Computed values

| crystal | symmetry | system | functional | workfunction [eV] |
|---|---|---|---|---|
| Ba₅Ga₂ | Ibam, #72 | (201)-oriented surface | r²SCAN+rVV10 | 2.44 |